[r2SCAN+rVV10] OH-terminated α-cristobalite SiO2(101) with 4.9 single Si-OH groups per nm², band of the bend of CH bonded to two C and Ru (mixed with the C-C stretch of CH bonded to two C and Ru; the 3rd highest in wavenumber of 6 such; 2 modes per cell) at the reacting site before the step O-Ru(C5H5)(CO)2* + H2O → O-Ru(OH)(CO)2* + CpH (earlier: RuCpEt(CO)2 binds at O-H and loses Et as C2H6), supercell cross-section 1.6 nm² (remark: such values missed their lab check in r2SCAN+rVV10): harmonic wavenumber of the band's lowest mode = 1073 cm-1, harmonic wavenumber of the band's highest mode = 1081 cm-1